{"compound": "magnesium chloride (MgCl2)", "space_group": "P42/mnm", "system": "temperature: 300", "method": "Boltzmann equation in PET-MAD (on a structure that the potential relaxed and DFT didn't)", "mean lattice thermal conductivity κL at room temperature (BTE, machine learning potential) [W/(m·K)]": 3.81}
{"compound": "CsCl-type lithium auride", "method": "vdW-DF-cx", "density ρ [g/cm3]": 11.56, "N(EF) [per eV per atom]": 0.24}
{"compound": "PbCl2-type stannous chloride", "method": "r2SCAN+rVV10", "frequency of the highest phonon mode at Γ without the non-analytical term correction (NAC) [cm⁻¹]": 254, "phonon frequency ω of the strongest Raman-active mode with 150 < ω < 450 cm⁻¹ [cm⁻¹]": 202, "scattering efficiency S of the strongest band at Raman shifts from 150 to 450 cm⁻¹ [10⁻⁹ per cm and steradian]": 634.4, "total Raman scattering efficiency in the 150–450 cm⁻¹ range (excluding LO modes) [10⁻⁹ per cm and steradian]": 1464.4, "Raman peak area ratio A(strongest, 150–450 cm⁻¹)/A(total above 50 cm⁻¹) for non-LO modes [%]": 27}
{"compound": "RaAg2Tl", "space_group": "Cmcm", "method": "r2SCAN", "formation energy [eV per atom]": -0.20}
{"compound": "HgBrF", "space_group": "P-3m1", "method": "r2SCAN+D4", "calculated bandgap energy [eV]": 1.73}
{"compound": "CsPbBiS3", "space_group": "P3m1", "method": "r2SCAN", "high-frequency dielectric constant ε∞": 8.06, "minimum optical phonon frequency at q = 0 [cm⁻¹]": 32, "maximum zone-center phonon frequency with LO-TO splitting [cm⁻¹]": 254, "average frequency of the IR-active modes [cm⁻¹]": 52}
{"compound": "CuGe2P2", "space_group": "I41/amd", "method": "PBEsol, at 300 K with vibrations", "vibrationally corrected PBEsol equilibrium volume at room temperature [Å³ per atom]": 19.31}
{"compound": "NaTl2F3", "space_group": "I4/mmm", "method": "r2SCAN+rVV10", "net spin moment [μ_B/atom]": 0.00}
{"compound": "RuOsGe3", "space_group": "P-4c2", "method": "r2SCAN+rVV10", "cell volume per atom [Å³ per atom]": 15.2}
{"compound": "Na4ZnPCl3", "space_group": "P63/mmc", "method": "r2SCAN", "density ρ [g/cm3]": 2.53, "decomposition energy ΔEd (compound minus competing phases) [meV per atom]": 4, "cohesive energy [eV per atom]": 3.03}
{"compound": "Li4CoH4", "space_group": "I4/m", "method": "r2SCAN+rVV10", "energy width of the hyperbolic regime [eV]": 0.00, "chroma": 4, "color coordinate L*": 60, "a* (+ red, − green)": 0.00, "b* component in CIE L*a*b* color space": -4, "minimum principal-axis plasma energy ħω_p,min [eV]": 2.81}
{"compound": "Cs2BeTiO4", "space_group": "Imm2", "method": "HSE06", "calculated smallest direct gap [eV]": 5.49}